Y5PdCu4 [P4/mmm, tetragonal] was studied in GGA-PBEsol, where its formation energy per atom equals -0.35 eV/atom.
Ti3HfCN3 [Amm2, orthorhombic] was studied in GGA-PBEsol, where its formation energy per atom equals -1.66 eV/atom.
Sr4In2Ga [R-3m, rhombohedral] was studied in HSE (remark: doubtful: it includes the strain energy of another functional's geometry), where its formation energy per atom equals -0.32 eV/atom.
Within HSE, KRb2Tl3I6 [C2/m, monoclinic] is found to have a formation energy per atom of -1.25 eV/atom.
Ti3Zn2O [P4132, cubic] was studied in r²SCAN, where its formation energy per atom equals -1.15 eV/atom.
Ca2PdO4 [Fd-3m, cubic] was studied in r²SCAN, where its formation energy per atom equals -1.64 eV/atom.
Within r²SCAN, RbMgAgTe2 [I-4m2, tetragonal] is found to have a formation energy per atom of -0.92 eV/atom.
Within vdW-DF-cx, Ca2Cu3 [P-3m1, trigonal] is found to have a formation energy per atom of -0.02 eV/atom.
SrCaInN [Cmcm] was studied in GGA-PBEsol, where its formation energy per atom equals -0.69 eV/atom.
Hf3TaS2Te5Se [Pm, monoclinic] was studied in rVV10, where its formation energy per atom equals -0.89 eV/atom.
Within HSE, YPd2Si [P63/mmc, hexagonal] (remark: doubtful: it includes the strain energy of another functional's geometry) is found to have a formation energy per atom of -1.04 eV/atom.
Within rVV10, Zr2Sn3S5Se5 [Cm, monoclinic] is found to have a formation energy per atom of -0.79 eV/atom.